Computed values

KNp(AsO4)2 (space group C2/m), 237Np Mössbauer parameters by DFT-r2SCAN → δ(Np) relative to NpAl2 -36 mm/s
Rb2Np2SnSe6 (space group C2/m), 237Np Mössbauer parameters by r2SCAN+rVV10 → δ(Np) relative to NpAl2 3 mm/s
Li2NiNpO6 (space group P1), 237Np Mössbauer spectrum by DFT-r2SCAN → δ(Np) relative to NpAl2 -82 mm/s
Rb3NpPu3Te8 (space group R-3m), 237Np Mössbauer parameters by r2SCAN+rVV10 → δ(Np) relative to NpAl2 5 mm/s
Rb4NpF10 (space group I4/m), 237Np Mössbauer parameters by DFT-r2SCAN → δ(Np) relative to NpAl2 -51 mm/s
NpSe4Cl6 (space group P-1), 237Np Mössbauer parameters by r2SCAN+rVV10 → δ(Np) relative to NpAl2 -6 mm/s
K2YNpO6 (space group Fm-3m), 237Np Mössbauer parameters by DFT-r2SCAN → δ(Np) relative to NpAl2 -84 mm/s, Np quadrupole interaction eQV_zz 0.00 mm/s
CaPtNpO6 (space group P-31c), 237Np Mössbauer spectrum by DFT-r2SCAN → δ(Np) relative to NpAl2 -59 mm/s
Na4NpTa3N8 (space group R-3m), 237Np Mössbauer parameters by DFT-r2SCAN → δ(Np) relative to NpAl2 -37 mm/s
Cs2NpSe3 (space group C2/m), 237Np Mössbauer parameters by r2SCAN+rVV10 → δ(Np) relative to NpAl2 3 mm/s
ScNpO3 (space group Pnma), 237Np Mössbauer parameters by DFT-r2SCAN → δ(Np) relative to NpAl2 28 mm/s
KLi2NpBr6 (space group R3), 237Np Mössbauer parameters by DFT-r2SCAN → δ(Np) relative to NpAl2 29 mm/s
Na2Sc2NpS6 (space group C2/m), 237Np Mössbauer spectrum by DFT-r2SCAN → δ(Np) relative to NpAl2 -5 mm/s
Rb3LiNp2S6 (space group C2/m), 237Np Mössbauer parameters by r2SCAN+rVV10 → δ(Np) relative to NpAl2 -4 mm/s
K2PbNpS4 (space group P2/m), 237Np Mössbauer parameters by r2SCAN+rVV10 → δ(Np) relative to NpAl2 -2 mm/s
Na3NpS4 (space group P2/c), 237Np Mössbauer parameters by DFT-r2SCAN → δ(Np) relative to NpAl2 -21 mm/s
FrNpTe2 (space group P63/mmc), 237Np Mössbauer spectrum by r2SCAN+rVV10 → δ(Np) relative to NpAl2 25 mm/s
Sr3Ce3NpN8 (space group R-3m), 237Np Mössbauer parameters by DFT-r2SCAN → δ(Np) relative to NpAl2 -51 mm/s
Cs2KNpO5 (space group Immm), 237Np Mössbauer parameters by DFT-r2SCAN → δ(Np) relative to NpAl2 -81 mm/s, Np quadrupole interaction eQV_zz -90.71 mm/s, zz component of the Np electric-field-gradient tensor in its principal axis system -46.4 ×10²¹ V/m², η of the EFG at Np 0.11
Cs3Tl2NpCl9 (space group P-3m1), 237Np Mössbauer parameters by DFT-r2SCAN → δ(Np) relative to NpAl2 -4 mm/s
K5Np2F12 (space group P-1), 237Np Mössbauer spectrum by DFT-r2SCAN → δ(Np) relative to NpAl2 14 mm/s
CsLiNpSe3 (space group Cmcm), 237Np Mössbauer parameters by r2SCAN+rVV10 → δ(Np) relative to NpAl2 0.00 mm/s
Ca2NpO5 (space group C2/c), 237Np Mössbauer parameters by DFT-r2SCAN → δ(Np) relative to NpAl2 -61 mm/s
Li8NpO6 (space group R-3), 237Np Mössbauer parameters by DFT-r2SCAN → δ(Np) relative to NpAl2 -11 mm/s